Calculations on the transition state in the aqueous oxidation of the Si-B bond of Si(OH)3-BH3⁻ (a cluster model of boron-doped silicon) by HO2⁻ (3 further explicit waters, etchant at 1 mol/L, one-step oxidation; at this point: Si-O forms, B-O forms, Si-B breaks, O-O breaks and H transfer) with ωB97M-V/SMD//B3LYP-D4 (remark: continuum solvation is poor at so high a charge) yield a Wiberg index of the scissile Si–B bond to the leaving group of 0.75, a q_IAO(central Si) of 1.62 e, an IAO atomic charge on the departing B atom of -0.79 e and a Wiberg bond order (WBO) of the forming silicon–oxygen bond of 0.52.